Simulation summary

1. YMoFe11 in Imm2: DFT (r2SCAN) formation energy 0.05 eV/atom